Relaxed structures from a DFT study of these cases:
- the C-O pair (C off-centre on a vacant Ni site and O off-centre on a vacant Ni site) in NiSi (Pnma); MnP type structure, 96-site supercell
- C off-centre on a vacant Ni site in NiSi (Pnma); MnP type structure, 96-site supercell
- O off-centre on a vacant Ni site in NiSi (Pnma); MnP type structure, 96-site supercell

They can include metastable forms, forms that only their symmetry keeps from distorting, and reference structures, such as a clean host or a free molecule. Many lattices were held, and may come from another functional. Learned potentials proposed many of the starting structures, and made any amorphous part.

A supercell with C in place of Ni and O in place of Ni (1 C, 46 Ni, 1 O and 48 Si atoms), relaxed in r2SCAN:
96
Lattice="0 0 -11.1399 0 -10.0301 -5.5699 -10.2255 0 -5.5699" pbc="T T T"
Ni -10.196 -9.211 -21.232
Si -9.333 -9.205 -19.034
Si -9.327 -5.858 -19.043
Ni -7.728 -7.511 -18.446
Ni -5.177 -7.513 -17.773
Si -6.78 -5.782 -17.183
Si -6.786 -9.145 -17.142
O -7.501 -2.508 -16.422
Si -3.49 -7.502 -16.26
Si -8.534 -3.982 -16.282
Si -8.534 -1.033 -16.282
Si -8.584 -7.453 -16.237
Ni -10.192 -9.167 -15.661
Ni -5.085 -9.161 -15.67
Ni -10.196 -5.834 -15.662
Ni -5.088 -5.805 -15.644
Ni -2.515 -9.171 -14.997
Ni -7.64 -9.133 -14.996
Ni -2.52 -5.855 -14.974
Ni -7.659 -5.683 -15.01
C -5.538 -2.508 -14.813
Si -6.066 -7.48 -14.414
Si -0.919 -7.533 -14.397
Si -6.104 -4.181 -14.252
Si -6.104 -0.834 -14.252
Si -9.196 -2.508 -13.555
Si -9.327 -9.188 -13.473
Si -4.188 -9.129 -13.515
Si -9.333 -5.84 -13.464
Si -4.232 -5.828 -13.466
Si -4.184 -2.508 -13.481
Ni -7.728 -7.534 -12.876
Ni -2.601 -7.493 -12.882
Ni -2.616 -4.166 -12.896
Ni -2.616 -0.849 -12.896
Ni -7.772 -4.237 -12.787
Ni -7.772 -0.778 -12.787
Ni -5.177 -7.532 -12.203
Ni -0.047 -7.509 -12.198
Ni -0.034 -4.14 -12.193
Ni -5.179 -4.197 -12.137
Ni -5.179 -0.818 -12.137
Si -6.78 -9.264 -11.613
Si -1.643 -9.187 -11.622
Si -6.786 -5.901 -11.572
Si -1.64 -5.826 -11.615
Si -6.783 -2.508 -11.617
Si -1.687 -2.508 -11.599
Si -8.584 -7.592 -10.667
Si -3.49 -7.544 -10.69
Si -3.488 -4.196 -10.664
Si -3.488 -0.819 -10.664
Si -8.605 -4.2 -10.632
Si -8.605 -0.815 -10.632
Ni -5.088 -9.24 -10.074
Ni -10.192 -5.878 -10.091
Ni -5.085 -5.884 -10.1
Ni -10.174 -2.508 -10.093
Ni -5.088 -2.508 -10.076
Ni -0.03 -2.508 -10.074
Ni -7.659 -9.362 -9.44
Ni -2.52 -9.19 -9.404
Ni -7.64 -5.912 -9.426
Ni -2.515 -5.874 -9.428
Ni -7.625 -2.508 -9.412
Ni -2.551 -2.508 -9.407
Si -6.066 -7.566 -8.844
Si -0.919 -7.512 -8.827
Si -6.034 -4.205 -8.812
Si -0.924 -4.177 -8.816
Si -6.034 -0.81 -8.812
Si -0.924 -0.838 -8.816
Si -4.232 -9.217 -7.897
Si -4.188 -5.916 -7.945
Si -9.284 -2.508 -7.915
Si -4.254 -2.508 -7.866
Ni -7.777 -4.268 -7.407
Ni -7.777 -0.747 -7.407
Ni -2.601 -7.552 -7.312
Ni -2.602 -4.186 -7.334
Ni -2.602 -0.829 -7.334
Ni -5.107 -4.295 -6.661
Ni -5.107 -0.72 -6.661
Ni -0.047 -7.536 -6.628
Ni -0.05 -4.154 -6.625
Ni -0.05 -0.861 -6.625
Si -1.643 -5.858 -6.052
Si -1.653 -2.508 -6.054
Si -1.64 -9.219 -6.045
Si -5.745 -2.508 -5.51
Si -3.426 -4.208 -5.152
Si -3.426 -0.807 -5.152
Ni -2.456 -2.508 -3.887
Si -0.901 -4.184 -3.257
Si -0.901 -0.831 -3.257
Ni -0.034 -0.875 -1.053

A supercell with C in place of Ni and O in place of Ni (1 C, 46 Ni, 1 O and 48 Si atoms), relaxed in r2SCAN:
96
Lattice="0 0 -11.1399 0 -10.0301 -5.5699 -10.2255 0 -5.5699" pbc="T T T"
Ni -10.186 -9.187 -21.23
Si -9.335 -9.18 -19.032
Si -9.282 -5.797 -19.025
Ni -7.725 -7.515 -18.45
Ni -5.155 -7.512 -17.771
Si -6.784 -9.164 -17.165
Si -6.779 -5.823 -17.186
Si -8.585 -7.497 -16.253
Si -3.466 -7.472 -16.236
Si -8.574 -4.149 -16.239
Si -8.574 -0.866 -16.239
Ni -10.175 -9.179 -15.66
Ni -5.075 -9.15 -15.697
Ni -10.186 -5.859 -15.66
Ni -10.185 -2.508 -15.653
Ni -5.085 -5.804 -15.649
Ni -7.628 -9.17 -14.982
Ni -2.501 -9.17 -14.997
Ni -7.64 -5.819 -14.974
Ni -2.527 -5.722 -15.002
C -5.621 -2.508 -15.015
Ni -7.694 -2.508 -14.909
Si -6.043 -7.501 -14.403
Si -0.929 -7.492 -14.404
Si -6.054 -4.216 -14.305
Si -6.054 -0.799 -14.305
Si -9.282 -9.248 -13.455
Si -4.192 -9.12 -13.544
Si -9.335 -5.866 -13.462
Si -4.186 -5.844 -13.461
Si -9.349 -2.508 -13.418
Si -4.262 -2.508 -13.386
Ni -7.725 -7.531 -12.88
Ni -2.588 -7.507 -12.882
Ni -2.633 -4.155 -12.869
Ni -2.633 -0.86 -12.869
Ni -7.753 -4.203 -12.831
Ni -7.753 -0.812 -12.831
Ni -5.155 -7.533 -12.201
Ni -0.045 -7.486 -12.204
Ni -5.177 -4.223 -12.157
Ni -0.033 -4.165 -12.182
Ni -5.177 -0.792 -12.157
Si -6.779 -9.223 -11.617
Si -1.637 -9.192 -11.611
Si -6.784 -5.881 -11.595
Si -1.654 -5.836 -11.606
Si -6.755 -2.508 -11.611
Si -1.651 -2.508 -11.603
Si -3.466 -7.573 -10.666
Si -8.585 -7.548 -10.683
Si -8.579 -4.191 -10.651
Si -3.478 -4.19 -10.659
Si -8.579 -0.824 -10.651
Si -3.478 -0.825 -10.659
Ni -5.085 -9.242 -10.079
Ni -10.175 -5.867 -10.09
Ni -5.075 -5.895 -10.127
Ni -10.158 -2.508 -10.087
Ni -5.078 -2.508 -10.082
Ni -2.527 -9.323 -9.432
Ni -7.64 -9.226 -9.404
Ni -7.628 -5.875 -9.412
Ni -2.501 -5.875 -9.427
Ni -7.611 -2.508 -9.405
Ni -2.531 -2.508 -9.4
Si -6.036 -4.21 -8.853
Si -6.036 -0.805 -8.853
Si -0.929 -7.553 -8.834
Si -6.043 -7.544 -8.833
Si -0.912 -4.19 -8.83
Si -0.912 -0.825 -8.83
Si -4.192 -5.926 -7.974
Si -4.186 -9.201 -7.891
Si -9.315 -2.508 -7.902
Si -4.231 -2.508 -7.86
Ni -2.588 -7.538 -7.312
Ni -2.595 -4.2 -7.339
Ni -2.595 -0.816 -7.339
Ni -7.662 -4.061 -7.241
Ni -7.662 -0.954 -7.241
Ni -5.147 -4.319 -6.725
Ni -5.147 -0.696 -6.725
Ni -0.045 -7.559 -6.634
Ni -0.059 -4.201 -6.599
Ni -0.059 -0.814 -6.599
Si -1.601 -2.508 -6.087
Si -1.654 -9.209 -6.036
Si -1.637 -5.853 -6.041
Si -6.122 -2.508 -5.753
Si -3.541 -4.182 -5.215
Si -3.541 -0.833 -5.215
O -3.031 -2.508 -4.88
Si -0.912 -4.151 -3.249
Si -0.912 -0.864 -3.249
Ni -0.033 -0.85 -1.043

A supercell with C in place of Ni and O in place of Ni (1 C, 46 Ni, 1 O and 48 Si atoms), relaxed in r2SCAN:
96
Lattice="0 0 -11.1399 0 -10.0301 -5.5699 -10.2255 0 -5.5699" pbc="T T T"
Ni -10.18 -9.215 -21.246
Si -9.328 -9.184 -19.036
Si -9.241 -5.803 -18.983
Ni -7.707 -7.508 -18.443
Ni -5.155 -7.487 -17.798
Si -6.75 -9.167 -17.191
Si -6.715 -5.822 -17.085
Si -8.608 -7.529 -16.273
Si -3.441 -7.481 -16.279
Si -8.601 -4.137 -16.235
Si -8.585 -0.859 -16.246
Ni -10.179 -9.197 -15.653
Ni -5.09 -9.03 -15.686
Ni -10.204 -2.492 -15.644
C -5.821 -2.66 -15.127
Ni -7.629 -9.193 -14.988
Ni -2.511 -9.19 -15.008
Ni -2.391 -5.861 -14.985
Ni -7.811 -5.845 -15
Ni -7.806 -2.48 -14.876
Si -6.081 -7.347 -14.473
O -5.166 -5.746 -14.541
Si -0.874 -7.536 -14.394
Si -6.103 -0.877 -14.38
Si -6.217 -4.32 -14.32
Si -4.326 -2.561 -13.705
Si -4.212 -9.106 -13.547
Si -9.253 -9.239 -13.442
Si -9.4 -5.868 -13.432
Si -9.402 -2.502 -13.378
Si -4.03 -5.824 -13.226
Ni -7.7 -7.503 -12.886
Ni -2.586 -7.541 -12.894
Ni -2.628 -4.101 -12.916
Ni -2.642 -0.877 -12.906
Ni -7.782 -4.219 -12.794
Ni -7.747 -0.807 -12.825
Ni -5.176 -0.892 -12.25
Ni -5.155 -7.557 -12.177
Ni -0.056 -7.503 -12.203
Ni -0.027 -4.159 -12.184
Ni -5.179 -4.093 -12.172
Si -6.769 -9.22 -11.624
Si -1.653 -9.195 -11.579
Si -6.76 -5.86 -11.594
Si -1.639 -5.813 -11.648
Si -6.795 -2.499 -11.58
Si -1.654 -2.484 -11.588
Si -3.482 -7.57 -10.672
Si -8.575 -7.546 -10.684
Si -3.471 -4.139 -10.677
Si -8.598 -0.829 -10.652
Si -3.524 -0.816 -10.693
Si -8.605 -4.173 -10.619
Ni -5.089 -9.27 -10.077
Ni -10.14 -5.87 -10.071
Ni -5.064 -5.856 -10.138
Ni -0.003 -5.843 -10.093
Ni -10.198 -2.498 -10.09
Ni -5.075 -2.49 -10.072
Ni -2.501 -5.87 -9.466
Ni -7.635 -9.227 -9.412
Ni -2.513 -9.213 -9.391
Ni -7.616 -5.865 -9.404
Ni -7.595 -2.485 -9.385
Ni -2.537 -2.467 -9.391
Si -6.034 -7.543 -8.855
Si -6.001 -0.769 -8.851
Si -0.911 -7.548 -8.83
Si -6.013 -4.2 -8.837
Si -0.939 -4.17 -8.832
Si -0.931 -0.813 -8.806
Si -4.161 -5.93 -7.984
Si -4.219 -9.213 -7.893
Si -9.29 -2.509 -7.887
Si -4.225 -2.506 -7.852
Ni -2.589 -7.557 -7.326
Ni -2.604 -4.191 -7.347
Ni -2.618 -0.807 -7.312
Ni -7.606 -4.044 -7.196
Ni -7.622 -0.974 -7.219
Ni -5.083 -4.36 -6.711
Ni -5.114 -0.71 -6.693
Ni -0.047 -7.576 -6.624
Ni -0.076 -4.193 -6.593
Ni -0.072 -0.809 -6.6
Si -1.664 -9.239 -6.049
Si -1.624 -5.876 -6.037
Si -1.677 -2.503 -6.047
Si -6.133 -2.568 -5.843
Si -3.412 -4.245 -5.18
Si -3.48 -0.841 -5.12
Ni -2.51 -2.525 -3.881
Si -0.865 -4.173 -3.236
Si -0.906 -0.845 -3.233
Ni -0.025 -0.844 -1.049

A supercell with C in place of Ni and O in place of Ni (1 C, 46 Ni, 1 O and 48 Si atoms), relaxed in r2SCAN:
96
Lattice="0 0 -11.1399 0 -10.0301 -5.5699 -10.2255 0 -5.5699" pbc="T T T"
Ni -10.151 -9.186 -21.21
Si -9.361 -9.162 -19.012
Si -9.272 -5.797 -19.003
Ni -7.723 -7.506 -18.449
Ni -5.137 -7.67 -17.791
Si -6.793 -9.218 -17.179
Si -6.725 -5.858 -17.189
Si -8.574 -7.516 -16.273
Si -3.472 -7.524 -16.249
Si -8.608 -4.178 -16.242
Si -8.586 -0.871 -16.2
Ni -10.167 -9.168 -15.658
Ni -5.081 -9.165 -15.679
Ni -10.205 -5.849 -15.673
Ni -5.065 -5.847 -15.652
Ni -10.219 -2.514 -15.631
C -5.873 -2.554 -15.182
Ni -7.608 -9.184 -14.975
Ni -2.507 -9.179 -14.988
Ni -7.658 -5.857 -14.987
Ni -2.505 -5.848 -14.96
Ni -7.851 -2.565 -14.849
Si -6.306 -0.853 -14.488
Si -6.028 -7.502 -14.387
Si -0.906 -7.51 -14.376
Si -6.14 -4.245 -14.383
Si -4.334 -2.51 -13.845
Si -4.183 -9.118 -13.523
Si -9.343 -5.856 -13.471
Si -9.245 -9.213 -13.439
Si -4.203 -5.814 -13.444
Si -9.445 -2.518 -13.364
O -4.97 -0.928 -13.377
Ni -7.71 -7.5 -12.872
Ni -2.597 -7.488 -12.876
Ni -2.649 -4.082 -12.905
Ni -7.767 -4.217 -12.828
Ni -7.857 -0.818 -12.81
Ni -2.403 -0.774 -12.827
Ni -5.175 -4.058 -12.273
Ni -5.159 -7.511 -12.201
Ni -0.063 -7.473 -12.184
Ni -0.04 -4.158 -12.178
Si -6.766 -9.2 -11.621
Si -1.653 -9.169 -11.592
Si -6.747 -5.832 -11.602
Si -1.674 -5.788 -11.636
Si -6.775 -2.475 -11.597
Si -1.651 -2.478 -11.582
Si -3.54 -0.817 -10.753
Si -8.569 -7.504 -10.68
Si -3.479 -7.55 -10.686
Si -8.581 -4.179 -10.652
Si -3.507 -4.146 -10.7
Si -8.603 -0.838 -10.636
Ni -5.096 -9.204 -10.106
Ni -10.17 -5.851 -10.063
Ni -5.067 -5.869 -10.126
Ni -10.195 -2.518 -10.089
Ni -5.067 -2.512 -10.061
Ni -7.642 -9.164 -9.39
Ni -2.517 -9.198 -9.386
Ni -2.524 -5.871 -9.449
Ni -7.608 -5.85 -9.389
Ni -7.587 -2.517 -9.386
Ni -2.541 -2.498 -9.391
Si -6.009 -7.558 -8.816
Si -0.902 -7.531 -8.821
Si -5.987 -4.216 -8.816
Si -0.947 -4.203 -8.817
Si -6.009 -0.814 -8.848
Si -0.948 -0.816 -8.832
Si -4.185 -5.975 -7.939
Si -9.277 -2.527 -7.886
Si -4.133 -9.358 -7.809
Si -4.211 -2.515 -7.825
Ni -2.557 -7.539 -7.299
Ni -2.611 -4.226 -7.317
Ni -2.606 -0.815 -7.313
Ni -7.607 -4.067 -7.203
Ni -7.624 -0.968 -7.2
Ni -5.085 -4.345 -6.695
Ni -5.111 -0.696 -6.7
Ni -0.024 -7.535 -6.617
Ni -0.073 -4.221 -6.588
Ni -10.18 -0.844 -6.619
Ni -0.095 -0.804 -6.599
Si -1.665 -2.519 -6.064
Si -1.593 -9.183 -5.995
Si -1.64 -5.873 -6.012
Si -6.193 -2.54 -5.897
Si -3.451 -4.214 -5.139
Si -3.467 -0.799 -5.134
Ni -2.502 -2.499 -3.903
Si -0.85 -0.83 -3.268
Si -0.904 -4.164 -3.227

A supercell with C in place of Ni and O in place of Ni (1 C, 46 Ni, 1 O and 48 Si atoms), relaxed in r2SCAN:
96
Lattice="0 0 -11.1399 0 -10.0301 -5.5699 -10.2255 0 -5.5699" pbc="T T T"
Ni -10.153 -9.167 -21.226
Si -9.315 -9.195 -19.034
Si -9.307 -5.841 -19.042
Ni -7.719 -7.532 -18.438
Ni -5.166 -7.494 -17.755
Si -6.781 -5.829 -17.188
Si -6.772 -9.161 -17.127
Si -8.585 -4.16 -16.282
Si -8.584 -7.515 -16.228
Si -3.494 -7.463 -16.221
Ni -10.216 -9.204 -15.676
Ni -10.167 -5.881 -15.658
Ni -5.064 -9.128 -15.624
Ni -5.093 -5.713 -15.65
Ni -7.622 -9.17 -14.96
Ni -2.5 -9.109 -14.959
Ni -7.611 -5.802 -15
Ni -2.511 -5.767 -14.989
Ni -7.725 -2.505 -15.033
C -4.934 -2.288 -14.653
Si -5.91 -3.91 -14.483
Si -6.016 -7.457 -14.399
Si -0.906 -7.48 -14.388
Si -6.037 -0.822 -14.24
Si -9.33 -9.198 -13.485
Si -4.187 -9.171 -13.457
Si -9.274 -5.827 -13.475
Si -4.215 -5.819 -13.477
Si -9.331 -2.506 -13.472
Si -3.994 -2.462 -13.08
Ni -7.706 -7.513 -12.882
Ni -2.594 -7.494 -12.874
Ni -7.636 -4.117 -12.918
Ni -2.589 -4.267 -12.819
Ni -7.743 -0.835 -12.831
Ni -2.57 -0.716 -12.787
Ni -5.15 -7.517 -12.199
Ni -0.037 -7.537 -12.193
Ni -0.049 -4.182 -12.194
Ni -5.134 -4.22 -12.134
Ni -5.148 -0.724 -12.04
Si -1.652 -2.505 -11.654
Si -6.741 -9.214 -11.631
Si -1.701 -9.229 -11.614
Si -1.634 -5.901 -11.56
Si -6.76 -5.842 -11.632
Si -6.709 -2.487 -11.606
Si -3.468 -7.615 -10.656
Si -8.556 -7.538 -10.682
Si -8.54 -4.17 -10.714
Si -8.585 -0.822 -10.651
Si -3.46 -4.236 -10.631
Si -3.434 -0.776 -10.587
Ni -5.102 -9.219 -10.072
Ni -5.077 -5.912 -10.11
Ni -10.157 -5.835 -10.102
Ni -10.143 -2.525 -10.094
Ni -5.048 -2.491 -10.077
Ni 0.001 -2.504 -10.102
Ni -2.598 -9.436 -9.466
Ni -7.626 -9.26 -9.416
Ni -7.626 -5.855 -9.428
Ni -2.505 -5.921 -9.404
Ni -7.609 -2.504 -9.425
Ni -2.51 -2.531 -9.439
Si -6.022 -4.194 -8.88
Si -0.897 -4.212 -8.854
Si -0.917 -0.81 -8.857
Si -0.953 -7.577 -8.838
Si -6.061 -7.547 -8.832
Si -6.007 -0.811 -8.832
Si -4.215 -5.911 -7.96
Si -4.21 -9.187 -7.877
Si -9.317 -2.506 -7.909
Si -4.18 -2.502 -7.869
Ni -2.599 -4.248 -7.4
Ni -2.573 -0.817 -7.393
Ni -2.599 -7.529 -7.295
Ni -7.707 -4.153 -7.339
Ni -7.708 -0.848 -7.338
Ni -5.183 -4.255 -6.72
Ni -0.018 -7.5 -6.639
Ni -0.037 -4.182 -6.624
Ni -5.136 -0.815 -6.649
Ni -0.063 -0.822 -6.612
Si -1.579 -2.503 -6.182
Si -1.616 -9.12 -5.981
Si -1.624 -5.847 -6.041
Si -6.647 -2.502 -6.021
Si -3.487 -4.285 -5.269
Si -8.583 -0.854 -5.157
O -2.882 -2.659 -4.983
Si -3.978 -1.282 -4.763
Si -0.938 -0.884 -3.259
Si -0.925 -4.155 -3.238
Ni -0.05 -0.829 -1.067
